crystal; space group; system; method; remark; result
CO on Al/Rh-terminated RhAl(110) in the presence of preadsorbed Al(CH3) (5.9 × 10¹⁴ cm⁻²); -; A = 1.01 nm²; r²SCAN+rVV10//rev-vdW-DF2; "the same calculation in rev-vdW-DF2 missed its lab check on clean surfaces; the layer rearranges into a higher form than its reference, and a lower one may exist"; "E_ads (negative if bound) -1.22 eV; adsorption energy relative to that on the clean surface (positive = destabilized) 0.84 eV"
gaseous V(OH)(OEt)3⁻; -; anion of: triethoxo(hydroxo)vanadium; ωB97M-V//ωB97X-D3(BJ); -; ground-state multiplicity 3
amorphous Ga-Zn-O with Ga:Zn = 1:5; -; "O atom (neighbours Ga at 1.85 Å (which has 3 O), Zn at 2.00 Å (4 O), Zn at 2.02 Å (4 O), Zn at 2.30 Å (4 O); 2.56 Å from the defect) at an O vacancy holding one H (charge +1; as H on metal; the missing O was bonded to 1 Ga and 3 Zn; nearest metals Ga at 1.7 Å, Zn at 2.0 Å, Zn at 2.3 Å, Zn at 2.4 Å and Zn at 3.4 Å)"; r²SCAN ΔSCF; "not checked against measurements; a learned potential made the glass; without the cell's charged background, about 0.2 eV higher per unit of positive charge"; O 1s core-level binding energy shift relative to the O average in the defect-free film 0.53 eV
(2×1)-reconstructed Si(100) surface with each dimer atom capped by a single H; -; "band of the rock of CH3 bonded to C (mixed with the C-C stretch of CH3 bonded to C; rock of CH3 bonded to N; the lower in wavenumber of 2 such; 3 modes per cell) at the reacting site after the step Si-H* + Hf(NEtMe)4 → Si-Hf(NEtMe)3* + HNEtMe, simulation cell of 1.2 nm²"; rev-vdW-DF2; "not checked against measurements; the product may have lower forms"; IR intensity per cell with the field normal to the surface 1.9 km/mol
otherwise clean A-face InP(111) in the 2×2 reconstruction; -; "reaction C(CH3)3* → H* + CH2C(CH3)2(g) (β-hydride elimination; the group's β H atom goes to the In atom that bore the alkyl) at two bonded surface atoms (In-C(CH3)3 and bare P), surface supercell of 1.80 nm²"; rev-vdW-DF2//r²SCAN+rVV10; "not checked against measurements; its electronic state is in doubt"; "pre-desorption reaction energy (to adsorbed products) 0.57 eV; desorption energy of the gas-phase product 0.60 eV"
silanol-terminated SiO2 (α-cristobalite, (101) face) with 4.9 single ≡Si–OH sites per nm²; -; Al atom (bonded to 3 C, and to O of the surface) of intact adsorbed Al(iPr)3, surface concentration Γ = 0.61 nm⁻²; r²SCAN ΔSCF on r²SCAN+rVV10 geometries; "its lab check passed, but had no case like this; its calibration, in a metal, may not carry over"; Al 2p3/2 core ionization energy (relative to the vacuum level of the surface with no adsorbate, calibrated using one experimental peak) 77.35 eV
amorphous In-Ga-O with In:Ga = 2:1; -; "O atom (bonded to 3 In and 1 Ga; 2.70 Å from the defect) at an O vacancy holding one H (charge +1; as H on metal; the missing O was bonded to 1 In and 2 Ga; nearest metals Ga at 1.8 Å, Ga at 2.0 Å, In at 2.6 Å, In at 3.3 Å and In at 3.3 Å)"; r2SCAN meta-GGA; "not checked against measurements; a learned potential made the glass; without the cell's charged background, about 0.2 eV higher per unit of positive charge; with the core hole its sign may differ"; "initial-state contribution to the O 1s binding energy shift from the average over O atoms in the defect-free film 0.61 eV; O 1s BE shift (initial state only, same atom, defective minus pristine) 0.09 eV"
CH3CH2CH3* → CH3CH2CH2* + H*, Al/Cu-terminated η2-CuAl(001), axes b < c < a; -; -; harmonic transition-state theory on r²SCAN+rVV10//rev-vdW-DF2; the same calculation in rev-vdW-DF2 missed its lab check on barriers; "log10 of the forward rate constant in s⁻¹ at 200 °C -2.0; log10 of the forward rate constant in s⁻¹ at 300 °C 0.4; log10 of the forward rate constant in s⁻¹ at 400 °C 2.1; lg(k_rev/s⁻¹) at 300 °C, site-normalised, unit coverages 0.7; log10 of the reaction probability per incident gas molecule at 300 °C -11.9"
the reaction ZrCpCl3* + Al(CH3)2* → ZrCpCl2* + Al(CH3)2Cl* on Al-terminated D023-ZrAl3(110); -; -; harmonic transition-state theory on optB88-vdW//rev-vdW-DF2; "the same calculation in rev-vdW-DF2 missed its lab check on barriers; the barrier may be too low, as DFT didn't follow the whole path"; "log₁₀(k1/s⁻¹), forward step, per site with θ = 1 for each adsorbed reactant, T = 200 °C 10.6; log₁₀(k1/s⁻¹), forward step, per site with θ = 1 for each adsorbed reactant, T = 300 °C 10.8; log₁₀(k1/s⁻¹), forward step, per site with θ = 1 for each adsorbed reactant, T = 400 °C 11.0; lg(k_rev/s⁻¹) at 300 °C, site-normalised, unit coverages 6.5"
the aqueous reaction NH2OH + H16Si10 (SMILES [SiH2]1[SiH]2[SiH2][SiH]3[SiH2][SiH]1[SiH2][SiH]([SiH2]2)[SiH2]3) → H17NOSi10 (SMILES NO[Si]12[SiH2][SiH]3[SiH2][SiH]([SiH2][SiH]([SiH2]3)[SiH2]1)[SiH2]2) + H2; -; undissociated molecules at 1 mol/L in pure water, no explicit solvent; ωB97M-V/C-PCM//B3LYP-D4; checked against only a few measurements; Gibbs free energy of reaction at 25 °C -35.0 kJ/mol
clean m-HfO2(-111); -; "surface Hf atom (bonded to 6 O, and to N of the adsorbate; 0.9 Å below the adsorbate-free surface's top heavy atom; one of 2 alike) beside intact adsorbed Sn(NMe2)4, surface concentration Γ = 0.76 nm⁻²"; HSE06 ΔSCF on r²SCAN+rVV10 geometries; "its lab check passed, but had no case like this; its calibration, in a metal, may not carry over; less sure for a transition metal in a compound"; Hf 4f7/2 core ionization energy (relative to the vacuum level of the surface with no adsorbate, calibrated using one experimental peak) 21.34 eV
HfZrO4; Pc; C on O's site next to Sr on Hf's site, polar orthorhombic phase, Hf and Zr in alternate (001) planes, charge -1, spin 1/2, on the O site with 2 Hf and 1 Zr at a mean 2.11 Å, about C1 symmetry; PBEsol on HSE06 geometries; -; "sum of C atomic spin populations 0.64 electrons; sum of Hf atomic spin populations 0.05 electrons; sum of O atomic spin populations 0.27 electrons; sum of Sr atomic spin populations 0.01 electrons; sum of Zr atomic spin populations 0.03 electrons"